Calculated properties

Sr3NF3 (Pm-3m), (100) surface, ending in SrF2 over Sr2NF, from the bulk band edges by HSE06 -> ionization potential (IP) 2.49 eV
PtS (P42/mmc), (101) surface, terminated by S over 2 Pt, from the bulk band edges by r2SCAN -> ionization potential (IP) 5.81 eV
ErPS (Pnma), (001) surface, terminated by 2 S over Er, from the bulk band edges by HSE06 (remark: 4f levels left out) -> ionization potential (IP) 5.85 eV
CdZnO2 (Pna21), (110) surface, terminated by Cd over O, from the bulk band edges by r2SCAN -> ionization potential (IP) 5.82 eV
Ba3Mn2IrO9 (R-3m), (10-14) surface, terminated by a half layer of O over Ba, from the bulk band edges by HSE06 -> ionization potential (IP) 5.01 eV
Ag2HgGeS4 (I-42m), (112) surface, terminated by 3 S over Ag2HgGe, from the bulk band edges by r2SCAN -> ionization potential (IP) 6.02 eV
MgCdTe2 (I-42d), (110) surface, ending in MgCdTe2 over MgCdTe2, from the bulk band edges by r2SCAN+rVV10 -> ionization potential (IP) 5.86 eV
Al2SbAs (I-42d), (110) surface, terminated by Al over SbAs, from the bulk band edges by HSE06 -> ionization potential (IP) 5.45 eV
Ba3SrMo4O16 (P1), (011) surface, ending in 2 O over 2 O and Ba2Mo2, from the bulk band edges by r2SCAN -> ionization potential (IP) 7.16 eV
CdZn3Se4 (P-43m), (210) surface, terminated by a half layer of Zn over Se, Zn (out of CdZn) and Se, from the bulk band edges by r2SCAN -> ionization potential (IP) 5.72 eV
Rb2Se5 (P212121), (001) surface, terminated by Se over RbSe, from the bulk band edges by HSE06 -> ionization potential (IP) 5.03 eV
WOF3 (P212121), (001) surface, terminated by a half layer of F over W, OF, OF, W, 4 F and W, from the bulk band edges by HSE06 -> ionization potential (IP) 7.53 eV
Cd3BeTe4 (P-43m), (100) surface, terminated by a half layer of Cd over 2 Te, from the bulk band edges by HSE06 -> ionization potential (IP) 5.40 eV
Y2As4O9 (P-1), (010) surface, terminated by YO over AsO, from the bulk band edges by r2SCAN -> ionization potential (IP) 5.93 eV
Mg2SiO4 (Fd-3m), (111) surface, terminated by a half layer of Mg over 4 O, from the bulk band edges by HSE06 -> ionization potential (IP) 5.30 eV
CaScS2F (P4/nmm), (111) surface, terminated by Ca over S, from the bulk band edges by HSE06 -> ionization potential (IP) 5.65 eV